DFT results

C12H13N3O2S (P-1) | r²SCAN+rVV10 | mean Bader basin volume (C): 10.2 Å³ | mean Bader basin volume (H): 5.8 Å³ | mean Bader basin volume (O): 17.1 Å³ | mean Bader basin volume (N): 14.9 Å³ | mean Bader basin volume (S): 5.4 Å³
RbCeAlS4 (P21/m) | r²SCAN+rVV10 | mean Bader basin volume (Rb): 28.2 Å³ | mean Bader basin volume (Ce): 18.7 Å³ | mean Bader basin volume (Al): 4.8 Å³ | mean Bader basin volume (S): 32.2 Å³
Cr₄As₃P (Pmm2, No. 25) | r2SCAN meta-GGA | mean Bader basin volume (Cr): 10.8 Å³ | mean Bader basin volume (As): 22.0 Å³ | mean Bader basin volume (P): 20.7 Å³
YLu₇O₁₂ (I2₁2₁2₁, No. 24) | r2SCAN meta-GGA | mean Bader basin volume (Lu): 12.3 Å³ | mean Bader basin volume (Y): 12.7 Å³ | mean Bader basin volume (O): 15.1 Å³
BaZnSn2Se6 (C2/c) | r²SCAN+rVV10 | mean Bader basin volume (Ba): 28.5 Å³ | mean Bader basin volume (Zn): 15.1 Å³ | mean Bader basin volume (Sn): 21.0 Å³ | mean Bader basin volume (Se): 35.0 Å³
Cd₁₆K₃ (P4/nnc, No. 126) | r2SCAN meta-GGA | mean Bader basin volume (K): 23.0 Å³ | mean Bader basin volume (Cd): 26.0 Å³
YCeRb₂Se₄ (P2/m, No. 10) | r²SCAN+rVV10 | mean Bader basin volume (Rb): 28.6 Å³ | mean Bader basin volume (Ce): 21.3 Å³ | mean Bader basin volume (Y): 15.7 Å³ | mean Bader basin volume (Se): 39.5 Å³
TaMgCa₂O₆ (P2₁/c, No. 14) | r2SCAN meta-GGA | mean Bader basin volume (Ca): 11.6 Å³ | mean Bader basin volume (Mg): 4.5 Å³ | mean Bader basin volume (Ta): 8.8 Å³ | mean Bader basin volume (O): 13.9 Å³
SrScAsO (Pmc21) | r2SCAN meta-GGA | mean Bader basin volume (Sr): 20.5 Å³ | mean Bader basin volume (Sc): 11.6 Å³ | mean Bader basin volume (As): 48.3 Å³ | mean Bader basin volume (O): 18.6 Å³
La3N2Br3 (Cmcm) | r²SCAN+rVV10 | mean Bader basin volume (La): 21.5 Å³ | mean Bader basin volume (N): 16.4 Å³ | mean Bader basin volume (Br): 32.8 Å³
Ga₂Cu₃Pt₄ (C2/m, No. 12) | r2SCAN meta-GGA | mean Bader basin volume (Pt): 17.8 Å³ | mean Bader basin volume (Cu): 10.7 Å³ | mean Bader basin volume (Ga): 10.3 Å³
PtZnF₆ (P3̄1c, No. 163) | r2SCAN meta-GGA | mean Bader basin volume (Zn): 8.4 Å³ | mean Bader basin volume (Pt): 12.0 Å³ | mean Bader basin volume (F): 12.8 Å³